First-principles data

Within r²SCAN, an H that isn't a hydroxyl's at an O vacancy holding one H (charge 0; with one electron trapped on metals) in underdense amorphous InGaZnO₄ of density 5.24 g/cm³ (remark: not checked against measurements; a learned potential made the glass; such forms are almost never the stable ones; some sites may ionize in a larger cell; some sites aren't minima in HSE06; some sites have a separate and much higher structure than the next lower charge's) is found to have an isotropic ¹H hyperfine coupling (mean over 29 sites) of 60 MHz, an isotropic ¹H hyperfine coupling (lowest of 29 sites) of 5.0 MHz, an isotropic ¹H hyperfine coupling (highest of 29 sites) of 352 MHz, a scatter (1σ) of the isotropic ¹H hyperfine coupling (over 29 sites) of 69 MHz, an isotropic ¹H hyperfine coupling (mean over the 4 sites where it's bonded to 1 Ga) of 34 MHz and an isotropic ¹H hyperfine coupling (mean over the 3 sites where it's bonded to 2 Ga) of 60 MHz.